crystal	system	functional	remark	result
TiN(111) terminated by a full O overlayer where the next N plane would sit, with one H per three O	reaction C5H13O2Si* + H* → C3H8 + C2H6O2Si* at a full inhibitor layer of trimethoxy(propyl)silane (bound by Si(nPr)(OMe)3 + H* → SiC5H13O2* + CH4O; 1.8 per nm²), 1.62 nm² of surface per supercell	RPBE//r2SCAN+rVV10	r2SCAN+rVV10 missed its lab check on layers' densities and losses; the gaseous product is hardly bound there	reaction energy to the adsorbed products 1.62 eV
methylated amorphous SiO2 (a model of SiOCH), with 2.8 Si-CH3 and 1.4 OH per nm²	reaction Ru(tmm)(CO)3 → Ru(tmm)(CO)2* + CO (Ru(tmm)(CO)3 = tricarbonyl(trimethylenemethane)ruthenium) at a full inhibitor layer of 1,3-dimethylimidazol-2-ylidene (bound by IMe + H* → C5H9N2*; 0.7 per nm²), 1.45 nm² cell	rev-vdW-DF2//r2SCAN+rVV10	not checked against measurements; one patch of a glass that a learned potential made; the slab may have a lower form	ΔE_r for forming the adsorbed products from the non-interacting reactants 0.85 eV; ΔE, separated reactants → separated products 1.03 eV